With r2SCAN, we obtain for wurtzite-type ZnO with sodium substituted on 16.7% and aluminum on 16.7% of the cation sites (zero stress, single Zn32Na8Al8O48 SQS, lowest-energy unconstrained switching path found, 48 f.u. reversed) (remark: not checked against measurements) a ΔEsw (switching barrier) of 41.4 meV per formula unit. Calculations on polar Pca2₁ Hf0.5Zr0.5O2 with cation-site fractions of 6.25% Ca and 6.25% W (zero stress, single Hf14Zr14Ca2W2O64 SQS, lowest-energy unconstrained switching path found, 32 f.u. reversed) with PBEsol (remark: not checked against measurements) yield a ΔEsw (switching barrier) of 25.8 meV per formula unit.